compound & symmetry & case & functional & remark & result \\
\hline
BeZn$_{3}$SeTe$_{3}$ & Pmm2, No. 25 & - & GGA-PBEsol & - & mean electron effective mass 0.16 electron masses \\
NbCr$_{2}$C$_{2}$N & Amm2, No. 38 & - & optPBE-vdW & - & formation energy -0.35 eV per atom \\
Ba$_{2}$AuSb & P4/mmm, No. 123 & - & AM05 & - & formation energy -0.89 eV per atom \\
NbNiSi & P4/nmm, No. 129 & - & r²SCAN & - & formation energy -0.72 eV per atom \\
Nb2RuAg & P4/mmm & - & GGA-PBEsol & - & elastic Debye temperature 372.3 K \\
LaAl$_{2}$B$_{2}$ & P$\bar{3}$m1, No. 164 & - & vdW-DF-cx & - & density of states within about 0.2 eV of the Fermi level 0.485 states/eV per atom \\
GaAl4Sb5 & I-4m2 & - & WC & - & hole mass (harmonic mean over directions) 0.141 m_e \\
Re$_{4}$S$_{5}$Se$_{3}$ & #156 & - & HSE06+D3(BJ) & without LO-TO splitting & highest zone-center phonon frequency 389 cm⁻¹ \\
PbTiF$_{6}$ & Fm$\bar{3}$m, No. 225 & -1.5% uniaxial strain along [001] & HISS & - & calculated smallest direct gap 5.890 eV \\
Ir$_{2}$SeSF$_{2}$ & Pm, No. 6 & - & DD-r²SCANH+SOC & - & calculated band gap 2.18 eV \\
Mg$_{2}$HgZn$_{3}$O$_{6}$ & P3m1, No. 156 & - & HSE & - & volume 12.7 Å³ per atom \\
Ca$_{2}$LaTaO$_{6}$ & R$\bar{3}$, No. 148 & +1.6% biaxial strain in the (0001) plane & HSE & - & calculated smallest direct gap 4.964 eV \\